rev-vdW-DF2 run on RuO2 on the (10-11) surface of ruthenium finished: nearest-neighbour distance from adsorbate Ru to surface Ru = 2.46 Å, nearest-neighbour O_ads–Ru_surf distance = 2.02 Å, longest Ru-O bond length in the adsorbate = 2.00 Å
HSE06 on r2SCAN geometries run on reduced-density amorphous InGaZnO4 (ρ = 5.24 g cm⁻³), In atom (bonded to 6 O; 3.74 Å from the defect) at interstitial H (charge -1; as H on metal; nearest metals Ga at 1.6 Å, Zn at 1.8 Å, Ga at 3.0 Å, Zn at 3.2 Å and Ga at 3.3 Å) (remark: such values missed their lab check, which had only other elements; a learned potential made the glass; usually not the lowest form at this charge) finished: nuclear quadrupole interaction constant C_Q(¹¹⁵In) = 131 MHz